Simulation summary

Formula; Space group; Theory; Result
YbK6I8; Fm-3m; r2SCAN+rVV10; "average Bader volume of K 22.9 Å³; average Bader volume of Yb 18.5 Å³; average Bader volume of I 59.0 Å³"
LiSnN; C2/m; r2SCAN+rVV10; "average Bader volume of Li 3.4 Å³; average Bader volume of Sn 23.9 Å³; average Bader volume of N 16.5 Å³"
Sn5In4Mg4; I4/m; DFT-r2SCAN; "average Bader volume of Mg 8.6 Å³; average Bader volume of In 28.9 Å³; average Bader volume of Sn 34.1 Å³"
double perovskite IrGdSr2O6; -; DFT-r2SCAN; "average Bader volume of Sr 16.6 Å³; average Bader volume of Gd 13.8 Å³; average Bader volume of Ir 11.2 Å³; average Bader volume of O 13.6 Å³"
RbAgB2Br8; R-3; r2SCAN+rVV10; "average Bader volume of Rb 27.9 Å³; average Bader volume of Ag 20.5 Å³; average Bader volume of B 4.5 Å³; average Bader volume of Br 33.5 Å³"
Zn4AuY; Cmcm; DFT-r2SCAN; "average Bader volume of Y 16.0 Å³; average Bader volume of Au 23.8 Å³; average Bader volume of Zn 16.8 Å³"
Ag2CeTl2Se4; C2/m; r2SCAN+rVV10; "average Bader volume of Tl 29.9 Å³; average Bader volume of Ag 19.3 Å³; average Bader volume of Ce 19.4 Å³; average Bader volume of Se 29.8 Å³"
K2Pb3C3O9F2; P63/mmc; r2SCAN+rVV10; "average Bader volume of K 18.9 Å³; average Bader volume of Pb 20.2 Å³; average Bader volume of C 3.4 Å³; average Bader volume of O 14.7 Å³; average Bader volume of F 16.9 Å³"